Formula  Symmetry  System  Method  Remark  Result
Ge3C  Imm2, no. 44  -  GFN1-xTB (tight binding)  -  density of states within about 0.4 eV of the Fermi energy 0.069 states/eV per atom; modulus of rigidity (Hill average) 50.05 GPa; Young's modulus (Voigt–Reuss–Hill average) 128.3 GPa; highest phonon frequency at q = 0 for the cell used in the calculation 517.9 cm⁻¹; mixing enthalpy (reference states: Ge and C, both in space group P63/mmc) 699.3 meV/atom; Poisson's ratio νH in the Hill approximation 0.282
Sr2Ir  Fm-3m, no. 225  -  DFT-LDA  -  density of states within about 0.4 eV of the Fermi energy 0.680 states/eV per atom
CrAl5  P6322  -  r2SCAN meta-GGA  -  density of states within about 0.4 eV of the Fermi energy 0.275 states/eV per atom; modulus of rigidity (Hill average) 98.14 GPa; Young's modulus (Voigt–Reuss–Hill average) 233.8 GPa; elastic stiffness constant C11 241.2 GPa; elastic stiffness constant C12 71.03 GPa; elastic stiffness constant C13 56.54 GPa
Au2CuAgIn8  I4/mmm, no. 139  -  DFT-LDA  -  density of states within about 0.4 eV of the Fermi energy 0.341 states/eV per atom
Sc2NiIr  Cmmm, no. 65  -  DFT (PBEsol)  doubtful: it relaxed to a cell whose proportions differ from the given one's by over 8%  density of states within about 0.4 eV of the Fermi energy 0.522 states/eV per atom; highest phonon frequency at q = 0 for the cell used in the calculation 288.3 cm⁻¹
Hf4S7Te  Pm  -  DFT-LDA  -  density of states within about 0.4 eV of the Fermi energy 0.156 states/eV per atom
ordered Ti4FeZn0.5Cd0.5  I4/mmm, no. 139  uniaxial strain ∥ [001]: +0.75%  r2SCAN+rVV10  -  density of states within about 0.4 eV of the Fermi energy 0.700 states/eV per atom; total energy per atom referenced to zero strain 0.332 meV/atom; uniaxial normal stress (compression negative) 0.791 GPa
Cu3AuSb8  C2/m, no. 12  -  r2SCAN+SOC  -  density of states within about 0.4 eV of the Fermi energy 0.428 states/eV per atom; ΔH_mix relative to CuSb2 (Pnnm) and AuSb2 (Pnnm) -2.646 meV/atom
LaScS2  P4/mmm, no. 123  -  HSEsol  -  density of states within about 0.4 eV of the Fermi energy 0.485 states/eV per atom; highest phonon frequency at q = 0 for the cell used in the calculation 345.2 cm⁻¹; ΔH_mix relative to ScS (Fm-3m) and LaS (Fm-3m) 197.2 meV/atom
HfNb3Ru2Zn2  I4mm  -  HSE06 hybrid DFT  -  density of states within about 0.4 eV of the Fermi energy 0.567 states/eV per atom; highest phonon frequency at q = 0 for the cell used in the calculation 236.4 cm⁻¹
Au2MnGeSe4  I-42m, no. 121  -  DFT (PBEsol)  -  density of states within about 0.4 eV of the Fermi energy 0.322 states/eV per atom; spin polarisation of the electronic states near the Fermi level 13.79 %; highest phonon frequency at q = 0 for the cell used in the calculation 231.5 cm⁻¹; maximum site-projected spin moment 3.964 μB
Ti2Ir2RhPt3  Fmmm, no. 69  -  WC  -  density of states within about 0.4 eV of the Fermi energy 0.526 states/eV per atom
Au3Cu2Ag  C2/m, no. 12  -  HSEsol  -  density of states within about 0.4 eV of the Fermi energy 0.209 states/eV per atom
NbCo  Pmma, no. 51  -  r2SCAN+rVV10  -  density of states within about 0.4 eV of the Fermi energy 0.997 states/eV per atom
TiAg2  P6/mmm, no. 191  -  MS1  -  density of states within about 0.4 eV of the Fermi energy 0.749 states/eV per atom
NbPtMo2Se8  Pmm2, no. 25  -  DFT (PBEsol)  -  density of states within about 0.4 eV of the Fermi energy 0.546 states/eV per atom
ordered ZrSi1.75Ge0.25  Cm, no. 8  -  r2SCAN+SOC  -  density of states within about 0.4 eV of the Fermi energy 0.269 states/eV per atom; ΔH_mix relative to ZrSi2 (Cmcm) and ZrGe2 (Cmcm) 8.457 meV/atom
ordered Zr0.5Ti1.5Mo3Cr  R3m, no. 160  with the lattice vectors of Hf3ZrMo6Cr2  DFT-LDA  -  density of states within about 0.4 eV of the Fermi energy 0.796 states/eV per atom
Mn2Rh2BiSb  P-4m2, no. 115  -  HSE03  -  density of states within about 0.4 eV of the Fermi energy 0.543 states/eV per atom; spin polarisation of the electronic states near the Fermi level -4.13 %; maximum site-projected spin moment 4.411 μB; ΔH_mix relative to MnRhSb (F-43m) and MnRhBi (F-43m) 1.809 meV/atom
Zr3CuAu2Ga3Sn3  P-1  -3% biaxial strain in the (010) plane  HSE06 hybrid DFT  -  density of states within about 0.4 eV of the Fermi energy 0.316 states/eV per atom; total energy per atom referenced to zero strain 18.35 meV/atom; average in-plane normal stress (+ tensile, − compressive) -5.317 GPa
La4Rh4AgAu  C2/m, no. 12  -  DFT (PBEsol)  -  density of states within about 0.4 eV of the Fermi energy 0.656 states/eV per atom; modulus of rigidity (Hill average) 18.45 GPa; Young's modulus (Voigt–Reuss–Hill average) 51.38 GPa; highest phonon frequency at q = 0 for the cell used in the calculation 174.6 cm⁻¹; ΔH_mix relative to La2Rh2Au (Cmmm) and La2Rh2Ag (Cmmm) 3.091 meV/atom; Poisson's ratio νH in the Hill approximation 0.392
ordered ZnGaSnSb2.5As0.5  C2, no. 5  -  r2SCAN+SOC  -  density of states within about 0.4 eV of the Fermi energy 0.079 states/eV per atom
Au2Cu  C2/m, no. 12  -  DFT (PBEsol)  -  density of states within about 0.4 eV of the Fermi energy 0.300 states/eV per atom
Y2ScPt6Pd3  C2/m, no. 12  (010) biaxial strain, ε = -0.75%  r2SCAN meta-GGA  -  density of states within about 0.4 eV of the Fermi energy 0.645 states/eV per atom; total energy per atom referenced to zero strain 1.786 meV/atom; average in-plane normal stress (+ tensile, − compressive) -2.342 GPa
ordered AgBr0.5I1.5  Pm, no. 6  -  HISS  -  density of states within about 0.4 eV of the Fermi energy 0.450 states/eV per atom
MnTiNbAu  Cmm2, no. 35  -  r2SCAN meta-GGA  -  density of states within about 0.4 eV of the Fermi energy 0.693 states/eV per atom; spin polarisation of the electronic states near the Fermi level -26.41 %; maximum site-projected spin moment 3.640 μB
AgPtCuAl  Pmmm, no. 47  -  HSE06 hybrid DFT  -  density of states within about 0.4 eV of the Fermi energy 0.295 states/eV per atom; highest phonon frequency at q = 0 for the cell used in the calculation 249.7 cm⁻¹
W2Nb4C5Si  P3m1  -  LDA (VWN)  -  density of states within about 0.4 eV of the Fermi energy 0.548 states/eV per atom
Sn4Ge7Si  P3m1, no. 156  (0001) biaxial strain, ε = -2%  HSE06 hybrid DFT  -  density of states within about 0.4 eV of the Fermi energy 0.122 states/eV per atom; average in-plane normal stress (+ tensile, − compressive) -2.721 GPa
AgAuSn8  C222, no. 21  -  DFT (PBEsol)  -  density of states within about 0.4 eV of the Fermi energy 0.441 states/eV per atom; highest phonon frequency at q = 0 for the cell used in the calculation 147.9 cm⁻¹
Y4Ga3Si  Cm  -  r2SCAN meta-GGA  -  density of states within about 0.4 eV of the Fermi energy 0.633 states/eV per atom; highest phonon frequency at q = 0 for the cell used in the calculation 286.5 cm⁻¹; ΔH_mix relative to YGa (Cmcm) and YSi (Cmcm) -13.22 meV/atom
ScYAlN3  P-3m1  on the lattice of ScInAlN3  LDA (VWN)  -  density of states within about 0.4 eV of the Fermi energy 0.028 states/eV per atom